[rVV10] rhombohedral SbBSe (R-3m): ΔHf = 0.54 eV per atom
[r2SCAN meta-GGA] tetragonal TiSeS (P-4m2): ΔHf = -1.39 eV per atom
[PET-OMat-S (machine-learned potential)] orthorhombic CoRuAg14 (Cmmm): ΔHf = 0.21 eV per atom
[PBEsol+D3] orthorhombic Cu6GaSb (Pmm2) (remark: doubtful: it includes the strain energy of another functional's geometry): ΔHf = -0.04 eV per atom
[WC] Cd5Be3S7Te (Cm) (remark: doubtful: it includes the strain energy of another functional's geometry): ΔHf = -0.68 eV per atom
[r2SCAN meta-GGA] orthorhombic Pd6AlPb (Amm2): ΔHf = -0.45 eV per atom
[r2SCAN meta-GGA] orthorhombic Mg3MnO4 (Pmmm): ΔHf = -2.68 eV per atom
[GGA-PBEsol] Cu2SiSe3 (Cm), Cm order: ΔHf = -0.19 eV per atom